Mo-on-Mo(321) thermal ALD with a Mo(C5H5)(allyl)(CO)2 dose ahead of each O3 dose, doses: 10 Pa for 2 s then 100 Pa for 10 s, with 5 s purges
functional: a mean-field microkinetic model on r²SCAN+rVV10//rev-vdW-DF2 (worse than guessing on published processes)
remark: this model missed its lab check; every site acts as a step edge in the model; the precursor already loosens a ligand as it lands; the model has no sink for the precursor's carbon, so any that stays limits growth; saturation is unsure, as dense layers rebuild the surface; self-limited growth, with solid MoO2 favoured
net Mo growth per cycle (200 °C): 2.8 atoms/nm²
net Mo growth per cycle (300 °C): 2.3 atoms/nm²

La2MgCu2 (P4/mbm, #127), r2SCAN-relaxed structure
functional: HSE06 + Boltzmann transport with a constant relaxation time
remark: the same calculation in r2SCAN missed its lab check on Hall coefficients for a constant mean free path
ordinary weak-field Hall coefficient at 295 K (negative if electron-like) (field along a): -3.96 ×10⁻¹⁰ m³/C
ordinary weak-field Hall coefficient at 295 K (negative if electron-like) (field along c): -1.99 ×10⁻¹⁰ m³/C
ordinary weak-field Hall coefficient at 295 K (negative if electron-like) (averaged over directions): -3.30 ×10⁻¹⁰ m³/C

OsAl (Pm-3m), interstitial F, under 1 bar of F2, if no compound forms
functional: r²SCAN+rVV10 on rescaled r²SCAN geometries
remark: not checked against measurements
log10 of the solubility in F atoms per host atom (100 °C): -18.8
log10 of the solubility in F atoms per host atom (400 °C): -12.0
log10 of the solubility in F atoms per host atom (800 °C): -8.8

Ti2AlN MAX phase, r2SCAN-relaxed structure
functional: LAK
product ρλ of resistivity and mean free path (constant mean free path, along a): 13.2 ×10⁻¹⁶ Ω m²
product ρλ of resistivity and mean free path (constant mean free path, along c): 14.5 ×10⁻¹⁶ Ω m²
product ρλ of resistivity and mean free path (constant mean free path, from the conductivity's mean over directions): 13.6 ×10⁻¹⁶ Ω m²

Si in fcc Rh at the Σ = 11 symmetric tilt boundary, GB plane (113), rotation axis [1-10], one segregated atom for every 0.84 nm² of boundary
functional: PBEsol
remark: only its sign in r2SCAN was checked against measurements
Rice-Wang change in the work of separation per solute atom (negative if embrittling) (solute left where the cleavage finds it): -0.56 eV

W (Im-3m), free-standing 1.75 nm thick (100) film, 11 atomic layers, 300 K, current along [011]
functional: r2SCAN
remark: not checked against measurements
ballistic conductance per width: 15.1 G₀/nm
ballistic conductance per cross-sectional area: 0.670 ×10¹⁵ S/m²
ratio to the bulk's ballistic conductance per area: 0.847
ratio to the bulk's conductivity (at the same constant relaxation time): 0.386

clean Ru(0001) surface, tricarbonyl(trimethylenemethane)ruthenium adsorbed on a full inhibitor layer of methanethiol (bound by MeSH → CH3S* + ½ H2; 6.3 per nm²), less one molecule per cell,, slab cell with a surface area of 1.57 nm²
functional: r²SCAN+rVV10
shortest distance from the molecule's H to an inhibitor's S: 2.77 Å
height of the precursor's Ru above the undisturbed layer's top heavy atom: 3.0 Å
net Bader charge of the adsorbed molecule: -0.02 e

one Mn atom on free-standing pristine monolayer 1H-MoSe2
functional: rev-vdW-DF2 on r²SCAN+rVV10 geometries
remark: the same calculation in r2SCAN+rVV10 missed its lab check
binding energy (at its deepest site, against the free atom, positive if bound): 0.62 eV
energy relative to the free atom (at the transition state for passing through): -0.32 eV

elementary step RhCl(ads) → Rh(ads) + Cl(ads) on the Si-terminated (011) surface of MnP-type RhSi (axes b < a < c)
functional: optB88-vdW//rev-vdW-DF2
remark: this method puts whole depositions too far uphill
reaction energy (each species adsorbed separately): 0.02 eV

(2×1)-reconstructed Si(100) surface with each dimer atom capped by a single F, etch step (*Si)2(*SiF)Si• + CH3Cl(g) → (*Si)2(*SiF)SiCl + CH3(g) (the dangling bond taking Cl from CH3Cl), 1.18 nm² slab model
functional: transition-state theory on RPBE//r²SCAN+rVV10
remark: r2SCAN+rVV10 missed its lab check on barriers; semilocal DFT tends to lower or remove radicals' barriers
log10 of the rate of crossing the barrier in s⁻¹ (from the gas at 1 Torr, per free site, 25 °C): -1.7
log10 of the rate of crossing the barrier in s⁻¹ (from the gas at 1 Torr, per free site, 250 °C): 0.6
log10 of the rate of crossing the barrier in s⁻¹ (from the gas at 1 Torr, per free site, 600 °C): 2.0

La7Os4C9 (C2/m), r2SCAN structure, axes b < c < a
functional: HSE06 + Boltzmann transport with a constant mean free path
remark: the same calculation in r2SCAN missed its lab check
apparent carrier density from the size of the mean Hall coefficient at 295 K: 0.699 ×10²² cm⁻³
Hall mobility at 295 K per nm of mean free path: 1.27 cm²/(V s)

BO* dissociation to B* and O* on γ-TiAl(110) with Al termination
functional: RPBE//rev-vdW-DF2
activation barrier from the adsorbed reactant: 1.14 eV

unimolecular decomposition IrHCl2⁻ → Cl⁻ + IrHCl in vacuum
functional: ωB97M-V//ωB97X-D3(BJ)
remark: not checked against measurements
dissociation energy at 0 K: 3.12 eV

gas-phase pre-insertion complex of AlH(CH3)2 and SiCl2 leading to AlH(SiCl2CH3)(CH3), singlet state
functional: ωB97X-D3(BJ)
Al-C distance (bond that the reaction breaks): 1.94 Å
Al-C Mayer bond order (bond that the reaction breaks): 1.12
Al-Si distance (bond that the reaction forms): 2.90 Å
Al-Si Mayer bond order (bond that the reaction forms): 0.19
Si-C distance (bond that the reaction forms): 4.08 Å
Si-C Mayer bond order (bond that the reaction forms): 0.00

α-cristobalite SiO2(101) with 4.9 single silanols per nm², Cl atom (in Cl3H2MoN; bonded to Mo; one of 2 alike) of the adsorbed product of the step O-MoCl4* + NH3 → O-MoCl3(NH2)* + HCl (earlier: MoCl5 binds at O-H and loses Cl as HCl), coverage 0.61 per nm²
functional: PBEsol ΔSCF on r²SCAN+rVV10 geometries
remark: not checked against measurements; the product may have lower forms
core-level Cl 2p3/2 binding-energy shift (relative to Cl bonded to H in gaseous HCl): -2.28 eV

R-stacked bilayer of trigonal prismatic MoSe2 with the top-layer anions directly above the bottom-layer metal atoms, -1% in-plane biaxial strain, sites labeled bottom to top, uppercase for anions and lowercase for cations
functional: LDA
remark: not checked against measurements
interlayer spacing between the facing atomic planes: 3.062 Å
electrostatic potential step (vacuum above minus below): -64.4 mV
interlayer shear mode of rigid layers: 19.7 cm-1
interlayer breathing mode of rigid layers: 29.8 cm-1
splitting of the top two valence bands at K: 72 meV
mean electrostatic potential at the upper layer's atoms minus the lower's: -60.3 mV

wurtzite GaN co-doped with Mg (12.5% of cation sites) and Si (12.5% of cation sites), zero pressure, one Ga36Mg6Si6N48 SQS
functional: r²SCAN+rVV10
mean Born effective charge of N (perpendicular to c): -2.60 e
mean Born effective charge of N (along c): -2.72 e

interstitial hydrogen in amorphous InGaZnO4, 168-atom supercell, sample 6
functional: HSE06 + transition-state theory with r²SCAN prefactors
remark: a learned potential made the glass; the activation energy is too high, to judge by measurements
activation energy of the defect's diffusivity (charge +1, 100 to 400 °C): 1.35 eV
log10 of the diffusivity's Arrhenius prefactor in cm²/s (charge +1, 100 to 400 °C): -1.6

β-Si3N4, complex of a N monovacancy and an Al-on-Si substitution (V_N–Al_Si), charge +1, spin 1/2, on the N site with 3 Si at a mean 1.73 Å, about Cs symmetry, nucleus: Si with 4 N at 1.72 to 1.76 Å, 2.97 Å from the atom with the most spin, mean of 2 alike
functional: r²SCAN on HSE06 geometries
remark: this charge is never the stable one; the isotropic part lacks core polarization
isotropic ²⁹Si hyperfine coupling a: -7.18 MHz
axial ²⁹Si hyperfine coupling b (A∥ = a + 2b): -0.46 MHz

the gas-phase reaction AlMe2Cl(OMe2) → AlMe2Cl + Me2O
functional: PBE0-D3(BJ)
remark: this method missed its lab check
bond dissociation enthalpy at 298 K: 95.2 kJ/mol
reaction entropy at 298 K and 1 bar: 170 J/(mol K)

α-PbO2-structured TiO2 with 1 Er_Ti and 1 Ta_Ti substitutions in 8 formula units, space group C2, fully optimized lattice, most stable atomic arrangement found
functional: r²SCAN+rVV10
remark: not checked against measurements; the α-PbO2-type cell is partly reconstructed; the α-PbO2-type cell's phonons weren't tested
shortest lattice constant: 4.644 Å
middle lattice constant: 4.961 Å
longest lattice constant: 5.411 Å
volume per formula unit: 31.11 Å³
largest displacement from an ideal site: 0.66 Å

Sn(NMe2)4 adsorbed on bare Si0.5Ge0.5(100), with buckled dimers (p(2×2)), coverage 0.82 per nm², intact
functional: r²SCAN+rVV10
remark: one random arrangement of the alloy; at best metastable, as a reacted form is lower in r2SCAN+rVV10
deformation energy of the surface: 0.61 eV
deformation energy of the adsorbate: 0.97 eV
interaction energy of the deformed adsorbate and surface: -3.50 eV
nonlocal dispersion term of the adsorption energy: -0.79 eV

gaseous Cu(PF3)⁺, singlet, cation of: (trifluorophosphine)copper
functional: ωB97X-D3(BJ)
zero-point energy: 0.294 eV
lowest harmonic wavenumber: 146 cm-1
highest harmonic wavenumber: 1015 cm-1

interfacial Ge dangling bond (Si₂Ge back-bonds) at SiO2 on unstrained Si0.25Ge0.75(001), 1.4 Å into the Si0.25Ge0.75 from interface 1, total charge 0, reaction: Ge• + HF → Ge-F + H
functional: RPBE + transition-state theory with a kT/h prefactor
remark: one path at one site in one model; the released atom ends up bonded, not free; not checked against measurements
log10 of the zero-point-corrected forward rate per second (at 125 °C): -3.3
log10 of the zero-point-corrected forward rate per second (at 400 °C): 3.5